Computed values

EAM (force field) predicts that ordered W0.5Mo0.5 (Cmmm) has a total energy with respect to the Cmm2 structure of 2.52 meV atom⁻¹.